{"compound": "K₄Se₉Ta₂", "space_group": "P2₁/c", "method": "DFT-r2SCAN", "magnetization M [μB per atom]": 0.00}